| Crystal | Symmetry | Case | Theory | Electron effective mass [m_e] |
|---|---|---|---|---|
| 4H-CdI2 | P6_3mc, No. 186 | isolated sheet, 3 monolayers | DFT-LDA | 0.39 |
| K4Sn5Si7P12 | Pm | - | DFT (PBEsol) | 0.44 |
| AsNbO10SbTa | Amm2, No. 38 | - | DFT-LDA | 0.97 |
| Zn3Cd5S4Se2Te2 | Cm | - | r2SCAN meta-GGA | 0.13 |